Computed values

With r²SCAN+SOC, we obtain for Zn4CdSeTe4 (11-20) in R3m (4.3 Å thick film) (remark: doubtful: it includes the strain energy of another functional's geometry) a surface energy γ of 0.22 J m⁻².